Simulation summary

LaAg$_{2}$Al$_{2}$ intermetallic [I4/mmm]
functional: MACE-MPA-0 (machine-learned potential)
polycrystalline shear modulus in the Voigt-Reuss-Hill approximation: 25.87 GPa
Hill Young's modulus E$_{H}$: 69.09 GPa
C$_{11}$: 111.5 GPa
C$_{12}$: 41.24 GPa
C$_{13}$: 61.37 GPa
C$_{33}$: 80.52 GPa